{"compound": "orthorhombic NiSi", "space_group": "Pnma", "system": "random substitution of silicon by nickel, 6% of Si sites, equivalent to 3.1 per 100 total lattice sites", "method": "PBEsol", "remark": "a cell changed shape, which a film might not allow", "root-mean-square displacement of the atoms from their lattice sites [Å]": 0.13, "largest principal strain against the perfect crystal at equal volume (in any cell, uncertain by up to 2 points) [%]": 6.2}
{"compound": "the gas-phase dissociative ionization e⁻ + SiI(NMe2)2 → Si(NMe2)2⁺ + I + 2 e⁻", "method": "PBE0-D3(BJ)//ωB97X-D3(BJ)", "remark": "not checked against measurements", "thermochemical threshold energy at 0 K [eV]": 9.06}
{"compound": "ligand-transfer intermediate in the gas-phase reaction B(CH3)3 + AlH3 → BH(CH3)2 + AlH2(CH3)", "system": "singlet state, old and new bonds both present", "method": "ωB97X-D3(BJ)", "B-C distance (bond that the reaction breaks) [Å]": 1.73, "B-C Mayer bond order (bond that the reaction breaks)": 0.80, "Al-H distance (bond that the reaction breaks) [Å]": 1.69, "Al-H Mayer bond order (bond that the reaction breaks)": 0.49, "B-H distance (bond that the reaction forms) [Å]": 1.33, "B-H Mayer bond order (bond that the reaction forms)": 0.44}
{"compound": "tetragonal Ag2Y", "space_group": "I4/mmm", "system": "r2SCAN lattice parameters and atomic positions", "method": "PBEsol", "ballistic conductance per area (across the (001) plane) [×10¹⁵ S/m²]": 0.426, "ballistic conductance per area (across the (100) plane) [×10¹⁵ S/m²]": 0.462, "ballistic conductance per area (across the (110) plane) [×10¹⁵ S/m²]": 0.488, "ballistic conductance per area (across the (101) plane) [×10¹⁵ S/m²]": 0.468, "ballistic conductance per area (across the (111) plane) [×10¹⁵ S/m²]": 0.483}